Computed values

a free-standing (001) film of 4 cation layers cut from polar orthorhombic (Pca21) Hf0.5Zr0.5O2, polar axis c, Hf and Zr in alternate planes, bare, faces named by its polarization as cut / r2SCAN on r2SCAN+rVV10 geometries (remark: not checked against measurements; the film left that phase as it relaxed, and what it became depends on the search) / excess energy per surface area (mean of both faces, relative to the crystal) 1.508 J/m² / energy relative to the bulk monoclinic (P21/c) phase 677.7 meV per cation / vacuum level at the polarization's positive face minus that at its negative face 0.00 eV
freestanding ZrO2 membrane with (100) faces and 8 cation layers, derived from the tetragonal P42/nmc polymorph, indexing cell 3.6 × 3.6 × 5.2 Å, biaxial strain: +3%, adsorbates: none / r2SCAN on r2SCAN+rVV10 geometries (remark: not checked against measurements; the film left that phase as it relaxed, and what it became depends on the search) / excess energy per surface area (mean of both faces, relative to the equally strained crystal) 1.300 J/m² / energy relative to the bulk monoclinic (P21/c) phase without strain 519.7 meV per cation / magnitude of the difference between its faces' vacuum levels 0.00 eV
free-standing HfO2 slab (parent phase: non-polar orthorhombic Pbcn, orientation: (111), cation layers: 5), indexing cell 4.9 × 5.7 × 5.2 Å, biaxial strain: -3%, adsorbates: none / one-shot HSE06 on r2SCAN+rVV10 orbitals and geometries (remark: not checked against measurements; the film left that phase as it relaxed, and what it became depends on the search) / excess energy per surface area (mean of both faces, relative to the equally strained crystal) 1.173 J/m² / energy relative to the bulk monoclinic (P21/c) phase without strain 476.5 meV per cation